First-principles data

* Na₂LiS₃ (No. 38), under an applied pressure of 3 GPa: DFT (PBE) length of lattice vector a 5.101 Å, lattice parameter b 12.59 Å, unit-cell parameter c 7.226 Å, volumetric mass density 2.133 g/cm³, average nearest-neighbor distance 2.436 Å, shortest S–neighbor distance in the first coordination shell 2.097 Å